First-principles data

According to PBEsol+U, Cs3CuF5 in P4/mbm (+3% uniaxial strain along [110]) has a net moment of 0.0 μB per atom.